Calculated properties

- C (Fd-3m), interstitial H, charge -1, no free-carrier scattering, 1e20 defects/cm³: HSE06 (partly with r2SCAN force constants) + T-matrix and Boltzmann transport (remark: the same calculation in r2SCAN missed its lab check on dopants that give free carriers; from a small supercell, whose images affect the defect strongly) κ_lat at 300 K with boundary scattering (L = 20 nm) 69.8 W/mK, κ_lat at 300 K with boundary scattering (L = 100 nm) 221 W/mK, κ_lat at 300 K with boundary scattering (L = 1000 nm) 571 W/mK
- zincblende boron phosphide, arsenic at the boron position (AsB), q = +2, no scattering by free electrons or holes: r2SCAN + T-matrix and Boltzmann transport (remark: this method missed its lab check on dopants that give free carriers) κ_L at 300 K with 1 × 10¹⁷ defects/cm³ 468 W/mK, k_L (300 K, defect conc. 1e18 cm⁻³) 438 W/mK, lattice thermal conductivity at 300 K for a defect concentration of 1 × 10¹⁹ cm⁻³ 331 W/mK, k_ph (300 K, defect conc. 1e20 cm⁻³) 167 W/mK, lattice thermal conductivity (LTC) with 1 × 10^21 defects/cm^3 at T = 300 K 57.0 W/mK
- aluminum arsenide, oxygen interstitial defect (Oᵢ), defects of charge -2 at 1 × 10²⁰ cm⁻³, no scattering by free electrons or holes: PBEsol (partly with r2SCAN force constants) + T-matrix and Boltzmann transport (remark: the same calculation in r2SCAN missed its lab check on dopants that give free carriers; the defect's scattering is probably a little low) κ_lat at 300 K with defect-induced IFC changes alone (defect mass set to zero) 29.5 W/mK
- 3C-silicon carbide, tin at the carbon position (SnC), neutral charge state: PBEsol (partly with r2SCAN force constants) + T-matrix and Boltzmann transport (remark: the same calculation in r2SCAN missed its lab check; may not be converged in the phonon mesh) κ_L at 300 K with 1 × 10¹⁷ defects/cm³ 478 W/mK, k_L (300 K, defect conc. 1e18 cm⁻³) 449 W/mK, lattice thermal conductivity at 300 K for a defect concentration of 1 × 10¹⁹ cm⁻³ 349 W/mK, k_ph (300 K, defect conc. 1e20 cm⁻³) 166 W/mK
- aluminum antimonide, beryllium at the aluminum position (BeAl), q = -1, no scattering by free electrons or holes: PBEsol (partly with r2SCAN force constants) + T-matrix and Boltzmann transport (remark: the same calculation in r2SCAN missed its lab check on dopants that give free carriers; the defect's scattering is probably a little low) κ_L at 300 K with 1 × 10¹⁷ defects/cm³ 40.8 W/mK, k_L (300 K, defect conc. 1e18 cm⁻³) 40.7 W/mK, lattice thermal conductivity at 300 K for a defect concentration of 1 × 10¹⁹ cm⁻³ 39.8 W/mK, k_ph (300 K, defect conc. 1e20 cm⁻³) 34.3 W/mK, lattice thermal conductivity (LTC) with 1 × 10^21 defects/cm^3 at T = 300 K 20.4 W/mK
- gallium phosphide, tungsten at the gallium position (WGa), q = -1, no scattering by free electrons or holes: HSE06 (partly with r2SCAN force constants) + T-matrix and Boltzmann transport (remark: the same calculation in r2SCAN missed its lab check on dopants that give free carriers; the defect's scattering is probably a little low; from a small supercell, whose images affect the defect strongly) κ_L at 300 K with 1 × 10¹⁷ defects/cm³ 113 W/mK, k_L (300 K, defect conc. 1e18 cm⁻³) 109 W/mK, lattice thermal conductivity at 300 K for a defect concentration of 1 × 10¹⁹ cm⁻³ 84.8 W/mK, k_ph (300 K, defect conc. 1e20 cm⁻³) 42.9 W/mK, lattice thermal conductivity (LTC) with 1 × 10^21 defects/cm^3 at T = 300 K 16.4 W/mK
- indium gallium zinc oxide (#160), platinum at the zinc position (PtZn), orientationally averaged, ordered configuration, 1×10²⁰ cm⁻³ defects in the +2 charge state with 2 unpaired electrons each, without scattering by free carriers: PBEsol (partly with r2SCAN force constants) + T-matrix and Boltzmann transport (remark: the same calculation in r2SCAN missed its lab check on dopants that give free carriers; the defect's scattering is probably a little low; leaves out scattering by the defect's spin or reorientation; the real, disordered material conducts heat much less well) κ_lat at 300 K with boundary scattering (L = 20 nm) 4.43 W/mK, κ_lat at 300 K with boundary scattering (L = 100 nm) 6.77 W/mK, κ_lat at 300 K with boundary scattering (L = 1000 nm) 9.91 W/mK
- bixbyite indium oxide (#206), sodium at the indium position (NaIn), In site with C2 symmetry, neutral charge state, defect concentration 1 × 10²⁰ cm⁻³: HSE06 (partly with r2SCAN force constants) + T-matrix and Boltzmann transport (remark: the same calculation in r2SCAN missed its lab check) κ_lat at 300 K with boundary scattering (L = 20 nm) 3.32 W/mK, κ_lat at 300 K with boundary scattering (L = 100 nm) 5.21 W/mK, κ_lat at 300 K with boundary scattering (L = 1000 nm) 8.48 W/mK
- zinc oxide, fluorine interstitial defect (Fᵢ), charge state -1, free-carrier scattering neglected, defect concentration 1 × 10²⁰ cm⁻³, directionally averaged: PBEsol (partly with r2SCAN force constants) + T-matrix and Boltzmann transport (remark: the same calculation in r2SCAN missed its lab check on dopants that give free carriers; the defect's scattering is probably a little low) κ_lat at 300 K with defect-induced IFC changes alone (defect mass set to zero) 36.9 W/mK
- MgO (Fm-3m), Nb on Mg's site, neutral, 3 unpaired electrons: r2SCAN + T-matrix and Boltzmann transport (remark: this method missed its lab check; leaves out scattering by the defect's spin or reorientation) κ_L at 300 K with 1 × 10¹⁷ defects/cm³ 53.7 W/mK, k_L (300 K, defect conc. 1e18 cm⁻³) 53.5 W/mK, lattice thermal conductivity at 300 K for a defect concentration of 1 × 10¹⁹ cm⁻³ 51.2 W/mK, k_ph (300 K, defect conc. 1e20 cm⁻³) 39.9 W/mK, lattice thermal conductivity (LTC) with 1 × 10^21 defects/cm^3 at T = 300 K 19.4 W/mK
- gallium arsenide, yttrium at the gallium position (YGa), neutral charge state: HSE06 (partly with r2SCAN force constants) + T-matrix and Boltzmann transport (remark: the same calculation in r2SCAN missed its lab check; from a small supercell, whose images affect the defect strongly) κ_L at 300 K with 1 × 10¹⁷ defects/cm³ 46.0 W/mK, k_L (300 K, defect conc. 1e18 cm⁻³) 44.5 W/mK, lattice thermal conductivity at 300 K for a defect concentration of 1 × 10¹⁹ cm⁻³ 37.5 W/mK, k_ph (300 K, defect conc. 1e20 cm⁻³) 22.9 W/mK, lattice thermal conductivity (LTC) with 1 × 10^21 defects/cm^3 at T = 300 K 9.61 W/mK
- silicon, chromium interstitial defect (Crᵢ), q = +1, 2S = 5, no scattering by free electrons or holes: HSE06 (partly with r2SCAN force constants) + T-matrix and Boltzmann transport (remark: the same calculation in r2SCAN missed its lab check on dopants that give free carriers; leaves out scattering by the defect's spin or reorientation) κ_L at 300 K with 1 × 10¹⁷ defects/cm³ 174 W/mK, k_L (300 K, defect conc. 1e18 cm⁻³) 170 W/mK, lattice thermal conductivity at 300 K for a defect concentration of 1 × 10¹⁹ cm⁻³ 149 W/mK, k_ph (300 K, defect conc. 1e20 cm⁻³) 91.6 W/mK, lattice thermal conductivity (LTC) with 1 × 10^21 defects/cm^3 at T = 300 K 38.0 W/mK